HSE06 on r²SCAN geometries run on amorphous In-Ga-Zn oxide (In:Ga:Zn = 10:1:1), O atom (bonded to 4 In; 2.97 Å from the defect) at an O vacancy holding one H (charge +1; as H on metal; the missing O was bonded to 4 In; nearest metals In at 2.1 Å, In at 2.1 Å, In at 2.5 Å, In at 2.9 Å and Zn at 3.7 Å) (remark: such values missed their lab check; a learned potential made the glass) finished: C_Q (e²qQ/h) of ¹⁷O = 2.76 MHz
LAK on r²SCAN geometries run on amorphous gallium zinc oxide with an atomic Ga:Zn ratio of 1:1, O atom (bonded to 2 Ga and 2 Zn; 3.89 Å from the defect) at interstitial H (charge -1; as a hydroxyl; nearest metals Ga at 2.4 Å, Ga at 2.6 Å, Zn at 2.7 Å, Ga at 2.8 Å and Ga at 2.8 Å) (remark: such values missed their lab check; a learned potential made the glass; metals trap two of the electrons) finished: C_Q (e²qQ/h) of ¹⁷O = 3.07 MHz
PBE0-D3(BJ)/SMD//B3LYP-D4 run on Ti–N bond cleavage in TiF₃-NHTi(OH)₃ (a cluster model of an oxidized titanium nitride surface) by HF in aqueous solution, plus 3 explicit H2O, etchant conc. 1 M, route beginning with attachment of the incoming group to the metal (remark: this method missed its lab check; includes the metal's uptake of water; the metal may hold too few waters; forms with a further bridge, which can be much lower, were left out) finished: ΔG of the reactant complex vs. separated reactants (25 °C) = -57.2 kJ mol⁻¹, ΔG‡(TS1) vs. separated reactants (Ti–F formation + H transfer, 25 °C) = -34.5 kJ mol⁻¹, ΔG(separated reactants → intermediate) at 25 °C, with the bond still intact and a new ligand other than water on the metal = -93.5 kJ mol⁻¹, ΔG of TS2 vs. separated reactants (Ti–N cleavage, 25 °C) = -55.2 kJ mol⁻¹, G(product complex) − G(separated reactants) at 25 °C = -143.6 kJ mol⁻¹
r²SCAN+rVV10//rev-vdW-DF2 run on the reaction Ni(iPr-amd)2* → Ni(iPr-amd)* + iPr-amd* on Ni/Si-terminated NiSi(111) precovered with 3.9 I per nm², 1.54 nm² cell, iPr-amd: N,N'-diisopropylacetamidinate (remark: the same calculation in rev-vdW-DF2 missed its lab check on clean surfaces' barriers; the surface itself rearranges; the layer rearranges into a higher form than its reference, and a lower one may exist; close to its periodic image, so may depend on the cell's size; the path may rise further; a lower path may have been missed; getting through the layer probably has a higher barrier; only an estimate, as no saddle converged) finished: energy barrier for the surface reaction from the adsorbed initial state = 0.43 eV, transition-state energy relative to the gas-phase reactant = -1.13 eV
r2SCAN run on F at an interstitial site in amorphous In-Zn oxide (In:Zn = 1:5 at. ratio), averaged across sites (remark: a learned potential made the glass; not checked against measurements; a lower hop is often missed; one hop doesn't show how mobile it is) finished: lowest single-jump migration energy of F (charge -1) = 0.93 eV
r²SCAN ΔSCF run on amorphous indium gallium oxide with an atomic In:Ga ratio of 1:5, Ga atom (neighbours O at 1.93, 1.93, 1.95, 1.97 and 2.25 Å; H at 1.89 Å; nearest metal Ga at 2.97 Å; 1.89 Å from the defect) at interstitial H (charge -1; as H on metal; nearest metals Ga at 1.9 Å, In at 1.9 Å, Ga at 3.0 Å, Ga at 3.2 Å and Ga at 3.5 Å) (remark: not checked against measurements; a learned potential made the glass; usually not the lowest form at this charge; without the cell's charged background, about 0.2 eV higher per unit of positive charge) finished: EB(Ga 2p) − ⟨EB(Ga 2p, defect-free film)⟩ = 0.05 eV
HSE06 ΔSCF on r²SCAN+rVV10 geometries run on clean wurtzite ZnO(101̄0), surface Zn atom (bonded to 3 O, and to C of the adsorbate; level with the adsorbate-free surface's top heavy atom) beside the adsorbed product of the step AlMe3 → AlMe2* + Me*, surface coverage 0.75 nm⁻² (remark: its lab check passed, but had no case like this; the product may have lower forms) finished: Zn 2p3/2 CLS relative to the substrate component = 0.86 eV
RPBE//rev-vdW-DF2 run on reaction N₂H₄* → NH₂NH* + H* on Mo(110) with 1.1 toluene per nm² preadsorbed, surface cell area 1.75 nm² (remark: not checked against measurements) finished: reaction energy for separately adsorbed reactants and products = -1.22 eV
r²SCAN+rVV10//rev-vdW-DF2 run on bond cleavage in MoCl₅* forming MoCl₄* + Cl* on Si-terminated tetragonal MoSi₂(112) after preadsorption of 6.5 Cl atoms nm⁻², surface cell area 1.24 nm² (remark: the same calculation in rev-vdW-DF2 missed its lab check on clean surfaces' barriers; the barrier may be far too high, as the path may not begin at the reactant's lowest pose; the saddle has no imaginary mode on a rigid slab; the surface itself rearranges; the layer rearranges into a higher form than its reference, and a lower one may exist; may include a further rebuilding of the surface; the saddle is mainly another motion than the bond's breaking; it binds differently on the clean surface; further bonds break past the saddle) finished: ΔEa,app (covered − clean), with gas-phase reference states = 4.17 eV
r²SCAN-D4/SMD//B3LYP-D4 with no outer waters run on the aqueous equilibrium [Rh(H2O)6]³⁺ + C6H4N3⁻ ⇌ [Rh(C6H5N3)(OH)(H2O)4]²⁺ + H2O, ligand, in any protonation state: benzotriazole (remark: the same calculation in ωB97M-V/SMD missed its lab check; the method's mean absolute error on like measurements is 10.1 log units) finished: log10 of the complex formation constant at 25 °C = 25.8
r²SCAN on r²SCAN+rVV10 geometries run on OH-terminated m-ZrO₂(1̄11) (4.5 bridging OH nm⁻²), surface Zr atom (bonded to 6 O, and to F of the adsorbate; 1.5 Å below the adsorbate-free surface's top heavy atom) beside intact adsorbed ClF3, surface coverage 0.75 nm⁻² (remark: at best metastable, as a reacted form is lower) finished: Zr Bader charge (ground state) = 2.67 e, q_Bader(Zr) with the core hole (hole charge included) = 2.74 e
r²SCAN+rVV10 on rev-vdW-DF2 geometries run on bare Pt(111) surface, ordered monolayer of the phosphonic acid C11H25O3P (R-PO(OH)2 → RPO3H* + ½ H2, R = undecyl), 5 molecules/nm², 1 per cell (remark: not checked against measurements; includes a rearrangement of the surface) finished: per-molecule reaction energy ΔEr (from the uncoated surface and gaseous reactant, ΔEr < 0 favorable) = -1.92 eV
r²SCAN with a full core hole run on amorphous In-Ga-Zn-O (In:Ga:Zn = 1:3:6), O atom (neighbours Zn at 1.87 Å (which has 4 O), Zn at 1.91 Å (4 O), Zn at 1.92 Å (4 O)), pristine, quenched model 7, 1 eV broadening, energies calibrated against the measured ZnO peak (remark: such values missed their lab check; a learned potential made the glass) finished: O K-edge XAS peak position (5th of 6 peaks) = 543.5 eV, O K-edge XAS peak position (6th of 6 peaks) = 545.6 eV
harmonic transition-state theory on optB88-vdW//rev-vdW-DF2 run on reaction RuCl2(CO)3* → RuCl2(CO)2* + CO* on Ru/Si-terminated CsCl-type RuSi(110) precovered with 16.5 Ru per nm², surface cell area 0.97 nm² (remark: the same calculation in rev-vdW-DF2 missed its lab check on clean surfaces' barriers; the program warned about an electronic state; an adsorbed state may be short-lived; it may split as it lands; the surface itself rearranges; may be too fast, as any rise to the separated fragments isn't counted) finished: log₁₀ of the forward rate constant kf (s⁻¹) at 200 °C = 8.8, log₁₀ of the forward rate constant kf (s⁻¹) at 300 °C = 9.5, log₁₀ of the forward rate constant kf (s⁻¹) at 400 °C = 9.9
HSE06 on r²SCAN geometries run on amorphous indium zinc oxide with an atomic In:Zn ratio of 2:1, O atom (bonded to 2 In and 2 Zn at 2.00 to 2.23 Å), melt-quench model no. 7, without defects (remark: such values missed their lab check; a learned potential made the glass) finished: C_Q (e²qQ/h) of ¹⁷O = -2.80 MHz
HSE06 run on anatase titanium(IV) oxide (I4₁/amd, #141), substitutional nickel on the titanium site, overall spin moment 0 μB when the defect charge is 0, 1 μB when it is -1 (remark: the same atoms are lower as another defect; such values missed their lab check) finished: ΔE_rel at q = 0, initial geometry q = -1 = 0.92 eV, SHR in charge state 0, from the geometry of charge state -1 = 14, effective mode energy in charge state 0, one-dimensional 0/-1 configuration coordinate = 56 meV, ΔE_rel at q = -1, initial geometry q = 0 = 0.97 eV, SHR in charge state -1, from the geometry of charge state 0 = 15, effective mode energy in charge state -1, one-dimensional 0/-1 configuration coordinate = 58 meV